1. amorphous SiO2 surface model (OH coverage = 4.1 nm⁻²), band of the antisymmetric deformation of CH3 bonded to Si (4 modes per cell) at the reacting site after the step O-H* + SiMe3(OMe) → O-SiMe2(OMe)* + CH4, A_cell = 1.5 nm²: r2SCAN+rVV10 (remark: not checked against measurements; one small patch, and a learned potential made the glass; the product may have lower forms) infrared intensity (per cell, field normal to the surface) 6.6 km/mol